When the 8-formula-unit perovskite CaTiO<sub>3</sub> cell containing 1 Sc in place of Ti and 1 H on interstitial sites (most stable configuration found, fully relaxed, P1 symmetry, pseudocubic a ≤ b ≤ c, clamped single-domain values at 0 K) is calculated with LDA (remark: the same calculation in r2SCAN+rVV10 missed its lab check; the cell is polar, so this may be a frozen ferroelectric's response; r2SCAN+rVV10 overestimates undoped CaTiO3's permittivity), the lowest principal static permittivity is 70.9, the middle principal static permittivity is 103 and the highest principal static permittivity is 137.
When rutile TiO<sub>2</sub> codoped with 2 In_Ti and 1 W_Ti per 16 f.u. (lowest in energy of the configurations sampled, zero-stress P1 structure, undistorted rutile axes a ≤ b, monodomain at 0 K with strain held fixed) is calculated with LDA (remark: the same calculation in r2SCAN+rVV10 missed its lab check; the rutile cell can't hold a distortion that may lower it; undoped rutile TiO2 comes out much too soft), the lowest principal static permittivity is 67.6, the middle principal static permittivity is 119 and the highest principal static permittivity is 203.